GW (G0W0 from r2SCAN) gives rhombohedral Sn2Cd3STe4 [R3m] a computed lowest direct bandgap of 1.575 eV.